Computed values

## hexagonal La2O3 (space group P-3m1), Co-on-La substitution, charge -1, spin 3/2, about C3v symmetry, nucleus: La with 7 O at 2.33 to 2.81 Å, 3.3 Å from the atom with the most spin, mean of 3 alike
DD-PBE0 on HSE06 geometries results
Voronoi atomic spin population ρ: 0.000 electrons

## monoclinic HfO2 (space group P21/c), Nb-on-Hf substitution adjacent to a S-on-O substitution, charge 0, spin 1/2, on the O site with 3 Hf at a mean 2.08 Å, about C1 symmetry, nucleus: Nb with 6 O at 2.09 to 2.23 Å and 1 S at 2.31 Å, part of the defect and with the most spin
PBEsol on HSE06 geometries results
Voronoi atomic spin population ρ: 0.658 electrons

## diamond cubic Si (space group Fd-3m), Se on Si's site next to interstitial F, charge 0, spin 1/2, about Cs symmetry, nucleus: Si with 3 Si at 2.34 Å and 1 Se at 2.41 Å, 4.15 Å from the atom with the most spin
PBEsol on HSE06 geometries results
remark: probably depends on the cell's size; sensitive to the k-mesh
Voronoi atomic spin population ρ: 0.051 electrons

## ordered Hf0.5Zr0.5O2 (space group Pc), Si-on-Hf substitution adjacent to H in an interstitial position, polar orthorhombic phase, Hf and Zr in alternate (001) planes, charge 0, spin 1/2, about C1 symmetry, nucleus: Hf with 7 O at 2.09 to 2.28 Å, 3.17 Å from the atom with the most spin
DD-PBE0 on HSE06 geometries results
remark: this charge is never the stable one
Voronoi atomic spin population ρ: 0.003 electrons

## rutile TiO2, vanadium-on-Ti substitution, charge -1, spin 1, about D2h symmetry, nucleus: Ti with 6 O at 1.93 to 2.00 Å, 3.57 Å from the atom with the most spin, mean of 4 alike
r²SCAN on HSE06 geometries results
Voronoi atomic spin population ρ: 0.008 electrons

## monoclinic ZrO2 (space group P21/c), Pt-on-Zr substitution, charge +2, spin 1, about C1 symmetry, nucleus: Pt with 6 O at 1.93 to 1.98 Å, part of the defect, 1.96 Å from the atom with the most spin
r²SCAN on HSE06 geometries results
remark: a lower, rearranged state exists
Voronoi atomic spin population ρ: 0.579 electrons

## diamond (C), Ni on a lattice site, charge +1, spin 1/2, about C2v symmetry, nucleus: Ni with 4 C at 1.75 to 1.78 Å, part of the defect and with the most spin
DD-PBE0 on HSE06 geometries results
Voronoi atomic spin population ρ: 0.301 electrons

## zinc blende Si0.5Ge0.5 (space group F-43m), Zn in an interstitial position, an ordered alloy, charge +1, spin 1/2, about Td symmetry, nucleus: Ge with 4 Si at 2.40 Å, 4.81 Å from the atom with the most spin, mean of 4 alike
PBEsol on HSE06 geometries results
remark: another electronic state than HSE06's; not a gapped ground state in this method
Voronoi atomic spin population ρ: 0.004 electrons

## β-Si3N4 (space group P63/m), Hf on Si's site next to a vacancy of N, charge 0, spin 1/2, on the N site with 3 Si at a mean 1.73 Å, about Cs symmetry, nucleus: Si with 3 N at 1.75 Å, 2.76 Å from the atom with the most spin
DD-PBE0 on HSE06 geometries results
Voronoi atomic spin population ρ: 0.207 electrons

## hafnon (HfSiO4), Al-on-Si substitution adjacent to an O-site vacancy, charge 0, spin 1/2, about Cs symmetry, nucleus: Hf with 7 O at 2.06 to 2.21 Å, 3.05 Å from the atom with the most spin
PBEsol on HSE06 geometries results
Voronoi atomic spin population ρ: 0.095 electrons

## zinc-blende GaAs (space group F-43m), Si on As's site next to Zn on Ga's site, charge -1, spin 1/2, about C3v symmetry, nucleus: Si with 3 Ga at 2.38 Å and 1 Zn at 2.55 Å, part of the defect and with the most spin
r²SCAN on HSE06 geometries results
Voronoi atomic spin population ρ: 0.343 electrons

## zinc blende GaP, Ge-on-P substitution, charge 0, spin 1/2, about C1 symmetry, nucleus: Ga with 3 P at 2.34 to 2.36 Å and 1 Ge at 2.52 Å, 2.52 Å from the atom with the most spin
PBEsol on HSE06 geometries results
remark: sensitive to the k-mesh
Voronoi atomic spin population ρ: 0.084 electrons

## 4H-SiC, Sc-on-Si substitution adjacent to F in an interstitial position, 4H polytype, charge +1, spin 1/2, on the quasi-cubic site of Si, about Cs symmetry, nucleus: Si with 4 C at 1.87 to 1.89 Å, 1.87 Å from the atom with the most spin, mean of 2 alike
HSE results
Voronoi atomic spin population ρ: -0.001 electrons
PAW-sphere s spin population of the atom: -0.003 electrons
site-projected net spin of p character (PAW sphere): -0.007 electrons
Nd↑ − Nd↓ in the atom's PAW sphere: 0.007 electrons

## beta-Ga2O3, C-on-O substitution adjacent to a Sn-on-Ga substitution, charge 0, spin 1/2, on the Ga site with 6 O at a mean 2.00 Å and the O site with 3 Ga at a mean 1.87 Å, about Cs symmetry, nucleus: C with 2 Ga at 1.87 Å and 1 Sn at 2.01 Å, part of the defect and with the most spin
r²SCAN on HSE06 geometries results
remark: this charge is never the stable one
Voronoi atomic spin population ρ: 0.821 electrons

## cubic Y2O3, N-on-O substitution adjacent to an Y-site vacancy, charge 0, spin 1, on the Y site with 6 O at a mean 2.28 Å, about C1 symmetry, nucleus: Y with 5 O at 2.18 to 2.31 Å and 1 N at 2.75 Å, 2.75 Å from the atom with the most spin
DD-PBE0 on HSE06 geometries results
Voronoi atomic spin population ρ: 0.019 electrons

## α-Al2O3, Zn-on-Al substitution adjacent to Cu in an interstitial position, charge +1, spin 1/2, about C1 symmetry, nucleus: Cu with 6 O at 1.95 to 2.09 Å, 1 Zn at 2.18 Å and 1 Al at 2.28 Å, part of the defect and with the most spin
DD-PBE0 on HSE06 geometries results
Voronoi atomic spin population ρ: 0.742 electrons

## wurtzite AlN (space group P63mc), Li on Al's site next to Sc on Al's site, charge -1, spin 1/2, about Cs symmetry, nucleus: Sc with 5 N at 2.03 to 2.78 Å, part of the defect, 2.05 Å from the atom with the most spin
r²SCAN on HSE06 geometries results
Voronoi atomic spin population ρ: 0.000 electrons

## wurtzite GaN (space group P63mc), Ca-on-Ga substitution, charge +1, spin 1, about Cs symmetry, nucleus: Ca with 4 N at 2.19 to 2.26 Å, part of the defect, 2.26 Å from the atom with the most spin
HSE results
Voronoi atomic spin population ρ: 0.086 electrons
PAW-sphere s spin population of the atom: 0.011 electrons
site-projected net spin of p character (PAW sphere): 0.020 electrons
Nd↑ − Nd↓ in the atom's PAW sphere: 0.059 electrons

## zircon-type ZrSiO4, H in an interstitial position adjacent to H in an interstitial position, charge +1, spin 1/2, about C1 symmetry, nucleus: Zr with 8 O at 2.16 to 2.49 Å, with the most spin
HSE results
remark: this charge is never the stable one
Voronoi atomic spin population ρ: 0.722 electrons
PAW-sphere s spin population of the atom: 0.063 electrons
site-projected net spin of p character (PAW sphere): -0.003 electrons
Nd↑ − Nd↓ in the atom's PAW sphere: 0.573 electrons
f-orbital spin population in the atom's PAW sphere: 0.001 electrons

## quartz (SiO2) (space group P3221), C-on-O substitution adjacent to K in an interstitial position, charge 0, spin 1/2, about C1 symmetry, nucleus: K with 8 O at 2.48 to 3.01 Å, part of the defect, 4.96 Å from the atom with the most spin
HSE results
Voronoi atomic spin population ρ: 0.000 electrons